Simulation summary

aqueous [MoO(C2H4NO2)(OH)2(H2O)], octahedral, doublet, ligand bound by 1 amine N and 1 carboxyl O; ligand, in any protonation state: glycinate / B3LYP-D4/C-PCM with 12 explicit outer waters / mean bond length from Mo to the ligand's carboxyl O 2.091 Å / mean bond length from Mo to the ligand's amine N 2.383 Å / mean bond length from Mo to oxo 1.696 Å / mean bond length from Mo to hydroxide 1.946 Å / mean bond length from Mo to water 2.152 Å / number of hydrogen bonds donated to the outer waters 4